Calculated properties

NiSi₃P₄ [I-42m], ε_biax = +2% in the (001) plane | HSE | calculated band-gap energy: 0.82 eV